Simulation summary

RPBE gives 3-atom iridium cluster on the (111) surface of aluminum (lowest-energy isomer located, incl. any surface reaction) (remark: the same calculation in r2SCAN+rVV10 missed its lab check; may include a change of the surface itself; it reacts with the surface, and a lower structure may well be missing) an Eb/n relative to isolated adatoms (positive = attractive) of 1.47 eV, a formation energy per metal atom (reference: bulk metal) of -1.17 eV and a per-atom atomization energy of the supported cluster, to free atoms and the bare surface of 7.70 eV.
rev-vdW-DF2 gives a 3-atom Ni cluster on bare AlN(10-10) (lowest form found, unreacted with the surface) (remark: the same calculation in r2SCAN+rVV10 missed its lab check; a cluster changed between flat and heaped in this method; the heaped form may be barely stable, or a saddle) an Eb/n relative to isolated adatoms (positive = attractive) of 0.81 eV, a reaction energy for cluster(N) → cluster(N−1) + isolated adatom, all adsorbed of 1.14 eV and a formation energy per metal atom (reference: bulk metal) of 1.21 eV.
r2SCAN+rVV10 predicts that Ir_6 supported on hydroxylated α-Al2O3 (0001) with 15.3 bridging OH/nm² (most stable configuration found, no reaction with the surface) (remark: this method missed its lab check) has an Eb/n relative to isolated adatoms (positive = attractive) of 3.07 eV, a reaction energy for cluster(N) → cluster(N−1) + isolated adatom, all adsorbed of 4.51 eV, a formation energy per metal atom (reference: bulk metal) of 3.10 eV, a per-atom atomization energy of the supported cluster, to free atoms and the bare surface of 4.47 eV, a dissociation energy into adsorbed 4-atom and 2-atom clusters of 4.55 eV and a dissociation energy into adsorbed 3-atom and 3-atom clusters of 5.12 eV.
RPBE gives a supported Bi_3 cluster on bare θ-TaN(0001), Ta-terminated (most stable configuration found, no reaction with the surface) (remark: the same calculation in r2SCAN+rVV10 missed its lab check) an Eb/n relative to isolated adatoms (positive = attractive) of -0.13 eV, a reaction energy for cluster(N) → cluster(N−1) + isolated adatom, all adsorbed of 0.01 eV and a per-atom atomization energy of the supported cluster, to free atoms and the bare surface of 3.93 eV.
GGA-PBEsol gives a 3-atom Rh cluster on chlorinated monoclinic HfO2(-111), with 2.3 terminal Cl and 6.9 bridging Cl per nm² (lowest-energy isomer located, incl. any surface reaction) (remark: the same calculation in r2SCAN+rVV10 missed its lab check; may include a change of the surface itself; an atom lies within the surface; it reacts with the surface, and a lower structure may well be missing) an Eb/n relative to isolated adatoms (positive = attractive) of 0.88 eV.
GGA-PBEsol gives the Ru_2 cluster on a 1T-HfS2 monolayer (most stable configuration found, no reaction with the surface) (remark: the same calculation in r2SCAN+rVV10 missed its lab check; a much lower form may have been missed; rests on an intact structure that is metastable against reacting with the surface) an Eb/n relative to isolated adatoms (positive = attractive) of -0.11 eV, a reaction energy for cluster(N) → cluster(N−1) + isolated adatom, all adsorbed of -0.23 eV, a formation energy per metal atom (reference: bulk metal) of 2.18 eV and a per-atom atomization energy of the supported cluster, to free atoms and the bare surface of 5.58 eV.
GGA-PBEsol gives a 2-atom Ru cluster on Mo(110) (lowest form found, unreacted with the surface) (remark: the same calculation in r2SCAN+rVV10 missed its lab check) an Eb/n relative to isolated adatoms (positive = attractive) of 0.02 eV, a reaction energy for cluster(N) → cluster(N−1) + isolated adatom, all adsorbed of 0.03 eV, a formation energy per metal atom (reference: bulk metal) of 0.55 eV and a per-atom atomization energy of the supported cluster, to free atoms and the bare surface of 7.22 eV.
r2SCAN+rVV10 gives a 3-atom zinc nucleus on clean TiN(111) (Ti-terminated) (most stable configuration found, no reaction with the surface) (remark: this method missed its lab check; the slab's magnetism may be an artefact) an Eb/n relative to isolated adatoms (positive = attractive) of 0.13 eV, a formation energy per metal atom (reference: bulk metal) of -0.35 eV and a per-atom atomization energy of the supported cluster, to free atoms and the bare surface of 2.04 eV.
GGA-PBEsol predicts that 6-atom silver cluster on the (111) surface of platinum (most stable configuration found, no reaction with the surface) (remark: the same calculation in r2SCAN+rVV10 missed its lab check) has an Eb/n relative to isolated adatoms (positive = attractive) of 0.20 eV, a reaction energy for cluster(N) → cluster(N−1) + isolated adatom, all adsorbed of 0.29 eV, a formation energy per metal atom (reference: bulk metal) of 0.00 eV, a per-atom atomization energy of the supported cluster, to free atoms and the bare surface of 3.09 eV, a dissociation energy into adsorbed 4-atom and 2-atom clusters of 0.51 eV and a dissociation energy into adsorbed 3-atom and 3-atom clusters of 0.47 eV.
HSE06+D3(BJ)//r2SCAN+rVV10 predicts that a 2-atom Pt cluster on monolayer h-BN (lowest form found, unreacted with the surface) (remark: the same calculation in r2SCAN+rVV10 missed its lab check) has an Eb/n relative to isolated adatoms (positive = attractive) of 0.59 eV, a reaction energy for cluster(N) → cluster(N−1) + isolated adatom, all adsorbed of 1.17 eV and a per-atom atomization energy of the supported cluster, to free atoms and the bare surface of 2.08 eV.
rev-vdW-DF2 gives 3-atom W cluster on clean Si(100), p(2×2) asymmetric-dimer reconstruction (most stable configuration found, no reaction with the surface) (remark: the same calculation in r2SCAN+rVV10 missed its lab check; may include a change of the surface itself; an atom lies within the surface; a cluster reacted with the surface in this method; the flat form isn't level) an Eb/n relative to isolated adatoms (positive = attractive) of 0.74 eV.
GGA-PBEsol gives a cluster of 3 tungsten atoms on the ruthenium (0001) surface with a quarter monolayer of oxygen ordered (2×2) in hcp hollow sites (lowest-energy isomer located, incl. any surface reaction) (remark: the same calculation in r2SCAN+rVV10 missed its lab check; it reacts with the surface, and a lower structure may well be missing) an Eb/n relative to isolated adatoms (positive = attractive) of 0.96 eV, a formation energy per metal atom (reference: bulk metal) of -0.19 eV and a per-atom atomization energy of the supported cluster, to free atoms and the bare surface of 9.34 eV.